First-principles data

- PdFeCl4 (I-4), Al substituting for Fe, 1 in 4: TM energy of substitution -2.3 eV
- MnRh2In (P4/mmm), neutral In-on-Rh antisite, under -1% of biaxial strain in the (001) plane, 32-atom cell, from the pure elements: PBEsol ΔE_f 1.4 eV
- InBi₃S₆ (P2₁/m): PBEsol calculated electronic band gap 0.7 eV
- Be4Fe3RuSi4 (Imm2): PBEsol (remark: doubtful: it relaxed to a cell whose proportions differ from the given one's by over 8%) volume 10 Å3/atom
- ScZrTe (P4/nmm): PBEsol minimum optical phonon frequency ω_min at the Γ point (imaginary modes negative) 86.07 1/cm
- ordered Ba₀.₇₅Sr₀.₂₅Po (Pm-3m): HSE06 K_0 28 GPa
- SnZrO₄(010) surface (C2/c), 10.6-Å-thick slab: LDA calculated electronic band gap 3.0 eV
- ordered GaTe₀.₃₇₅Se₀.₆₂₅ (P3m1), selenium-site antimony (site 5 of 5), 6.67% Sb doping: HSE06 (remark: doubtful) net spin magnetisation per cell 0.500 Bohr magnetons, maximum site-projected spin moment 0.136 Bohr magnetons